First-principles data

formula, space group, method, result
Cs4P2Se9, "C2/c, no. 15", r²SCAN+rVV10, mass per unit volume 4.17 g cm⁻³; energy relative to competing phases -7 meV per atom; E_coh 3.14 eV per atom
HgCd2Te3, Cmc21, r²SCAN+rVV10, mass per unit volume 6.45 g cm⁻³; energy relative to competing phases 8 meV per atom; E_coh 2.21 eV per atom
Bi2La3Se, "P-3m1, no. 164", GGA-PBEsol, mass per unit volume 7.78 g cm⁻³; energy relative to competing phases 17 meV per atom; density of states at the Fermi level 0.38 per eV per atom
Bi2MnSc6, "P-62m, no. 189", r²SCAN, mass per unit volume 5.76 g cm⁻³; energy relative to competing phases -35 meV per atom; E_coh 4.05 eV per atom; density of states at the Fermi level 0.43 per eV per atom